[G0W0 from r2SCAN] MoAlSi (I4mm): hot-electron lifetime at 2 eV (G0W0) = 11.6 fs, G₀W₀ IMFP for 2 eV electrons = 5.8 nm, G₀W₀ IMFP for 5 eV electrons = 1.4 nm, G0W0 hole lifetime at 2 eV = 2.9 fs, hole IMFP at 2 eV (G0W0) = 1.2 nm